Calculated properties

crystal, space group, method, atomic volume [Å³ per atom]
Al2 Cu1 Ni1, "I-4m2, no. 119", r²SCAN, 12.4